Computed values

Within transition-state theory on optB88-vdW//r²SCAN+rVV10, the reaction O-[C4H12NSi]* + Hf(NEtMe)4 → O-Hf(NEtMe)3* + [C4H12NSi]NEtMe (Hf(NEtMe)4 = tetrakis(ethylmethylamido)hafnium) at a full inhibitor layer of bis(dimethylamino)dimethylsilane (bound by SiMe2(NMe2)2 + H* → SiC4H12N* + C2H7N; 2.1 per nm²) on amorphous SiO2 with 4.1 OH per nm² (1.45 nm² cell, gas at 10 Pa) (remark: not checked against measurements; an unconfirmed saddle; one patch of a glass that a learned potential made; the separated products may be too high; the slab has a lower form; with estimated vibrations) is found to have a log10 of the net rate per site in s⁻¹, ignoring competing reactions (150 °C) of -23.6, a log10 of the net rate per site in s⁻¹, ignoring competing reactions (250 °C) of -20.6 and a log10 of the net rate per site in s⁻¹, ignoring competing reactions (350 °C) of -18.5. The reaction O-[C3H9Si]* + HfCl4 → O-HfCl3* + [C3H9Si]Cl at a full inhibitor layer of (dimethylamino)trimethylsilane (bound by SiMe3(NMe2) + H* → SiC3H9* + C2H7N; 2.0 per nm²), less one molecule per cell, on β-Si3N4(0001) with 6.0 OH and 6.0 NH per nm² (1.50 nm² cell, gas at 10 Pa) was studied in transition-state theory on optB88-vdW//r²SCAN+rVV10 (remark: not checked against measurements; the slab has a lower form; with estimated vibrations), where its log10 of the net rate per site in s⁻¹, ignoring competing reactions (150 °C) equals -28.5, its log10 of the net rate per site in s⁻¹, ignoring competing reactions (250 °C) equals -20.5 and its log10 of the net rate per site in s⁻¹, ignoring competing reactions (350 °C) equals -15.2. Within transition-state theory on r²SCAN+rVV10, the reaction [C6H5N]H* + RuCp2 → [C6H5N]Ru(C5H5)* + CpH (RuCp2 = bis(cyclopentadienyl)ruthenium) at a full inhibitor layer of aniline (bound by aniline → C6H6N* + ½ H2; 1.9 per nm²) on Ru(0001) (clean surface) (at a gas pressure of 10 Pa, in a 1.57 nm² simulation cell) (remark: not checked against measurements; with estimated vibrations) is found to have a log10 of the net rate per site in s⁻¹, ignoring competing reactions (150 °C) of -18.0, a log10 of the net rate per site in s⁻¹, ignoring competing reactions (250 °C) of -14.7 and a log10 of the net rate per site in s⁻¹, ignoring competing reactions (350 °C) of -12.3. The reaction O-H* + Hf(MeCp)2Me2 → O-Hf(MeCp)Me2* + MeCpH (Hf(MeCp)2Me2 = dimethylbis(methylcyclopentadienyl)hafnium) at a full inhibitor layer of butanethiol (bound by BuSH + OH* → C4H9S* + H2O; 3.3 per nm²) on amorphous HfO2 with 6.7 OH/nm² (at a gas pressure of 10 Pa, in a 1.19 nm² simulation cell) was studied in transition-state theory on HSE06-D3(BJ)//r²SCAN+rVV10 (remark: not checked against measurements; a higher saddle may lie on the way; a surface atom is drawn up, over an unknown barrier; an unconfirmed saddle; one patch of a glass that a learned potential made; the separated products may be too high; with estimated vibrations), where its log10 of the net rate per site in s⁻¹, ignoring competing reactions (150 °C) equals -29.4, its log10 of the net rate per site in s⁻¹, ignoring competing reactions (250 °C) equals -24.3 and its log10 of the net rate per site in s⁻¹, ignoring competing reactions (350 °C) equals -20.8.